Calculated properties

MnSb2(111) slab (Pa-3), film thickness 3.7 Å / HSE06 hybrid DFT (remark: doubtful: it includes the strain energy of another functional's geometry) / E_surf: 0.43 J m-2
BaScSi(100) slab (P4/nmm), film thickness 4.8 Å / PET-OMat-S (machine-learned potential) / E_surf: 0.55 J m-2
Al5Si(10-10) slab (P-62m), film thickness 12.7 Å / DFT-LDA / E_surf: 1.11 J m-2
GeS5Sc6(010) slab (C2/m), film thickness 11.0 Å / HSE06 hybrid DFT (remark: doubtful: it includes the strain energy of another functional's geometry) / E_surf: 1.02 J m-2
HfK2Li2Se4(010) slab (C2/m), film thickness 6.0 Å / PET-MAD-S 1.6 (machine-learned potential) / E_surf: 0.61 J m-2
Bi3GaO6(001) slab (P21/c), film thickness 16.2 Å / HSE06 hybrid DFT (remark: doubtful: it includes the strain energy of another functional's geometry) / E_surf: 0.58 J m-2
CdSe2Te2Zn3(11-20) slab (P3m1), film thickness 4.2 Å / DFT (PBEsol) / E_surf: 0.21 J m-2
MAX-phase CGaMo2(10-10) slab, film thickness 13.1 Å / r2SCAN meta-GGA / E_surf: 2.68 J m-2